ZnBe4Se5 (zinc beryllium selenide) (space group P21, No. 4), (301) facet
functional: r2SCAN+rVV10
surface energy: 0.61 J/m²

CaPdO2 (calcium palladium oxide) (space group P4/mmm, No. 123), (102) facet
functional: r2SCAN+rVV10
remark: perhaps lowered by a distortion
surface energy: 1.24 J/m²

LiZn2Be2AlS6 (space group Pna21), (210) surface
functional: r2SCAN
surface energy: 0.45 J/m²

purple plague (AuAl2), (331) facet
functional: PBEsol
surface energy: 1.31 J/m²

InSb2Se6 (space group P-31m), (20-21) surface
functional: r2SCAN+rVV10
surface energy: 0.27 J/m²

AcO (space group F-43m), (311) surface
functional: r2SCAN+rVV10
remark: may be polar
surface energy: 0.39 J/m²

MgNiGa2 intermetallic (space group Cmcm, No. 63), (112) facet, no spin
functional: r2SCAN+rVV10
surface energy: 1.35 J/m²

(110)-oriented Ra(NO3)2 surface (space group Pa-3, No. 205)
functional: r2SCAN+rVV10
surface energy: 0.38 J/m²